| compound | space group | case | method | remark | result |
|---|---|---|---|---|---|
| silicon-I | - | defect pair of substitutional zinc and substitutional arsenic, charge +1, spin 1, about C3v symmetry, nucleus: Si with 3 Si at 2.33 to 2.35 Å and 1 Zn at 2.44 Å, 2.44 Å from the atom with the most spin, mean of 3 alike | r2SCAN on HSE06 geometries | the ground state is unsure; probably depends on the cell's size | net spin on the atom (in its Voronoi cell) 0.166 electrons |
| 4H-silicon carbide | #186 | defect pair of a hydrogen interstitial defect and antisite carbon on the silicon sublattice, 4H polytype, charge 0, spin 1/2, on the hexagonal site of Si, about Cs symmetry, nucleus: Si with 4 C at 1.88 to 1.90 Å, 2.62 Å from the atom with the most spin, mean of 2 alike | HSE06 | - | net spin on the atom (in its Voronoi cell) 0.035 electrons; net s spin on the atom (in its PAW sphere) 0.006 electrons; net p spin on the atom (in its PAW sphere) 0.007 electrons; net d spin on the atom (in its PAW sphere) 0.007 electrons |
| monoclinic hafnium oxide | #14 | defect pair of a vacant oxygen site and a silicon substitutional on hafnium, charge +1, spin 1/2, on the O site with 3 Hf at a mean 2.08 Å, about C1 symmetry, nucleus: Hf with 6 O at 2.02 to 2.24 Å, with the most spin | HSE06 | this charge is never the stable one | net spin on the atom (in its Voronoi cell) 0.319 electrons; net s spin on the atom (in its PAW sphere) 0.007 electrons; net p spin on the atom (in its PAW sphere) 0.010 electrons; net d spin on the atom (in its PAW sphere) 0.131 electrons |
| β-silicon nitride | - | silicon–nitrogen divacancy, charge 0, spin 1/2, on the N site with 3 Si at a mean 1.73 Å, about Cs symmetry, nucleus: Si with 4 N at 1.71 to 1.75 Å, 1.71 Å from the atom with the most spin, mean of 2 alike | PBEsol on HSE06 geometries | - | net spin on the atom (in its Voronoi cell) 0.005 electrons |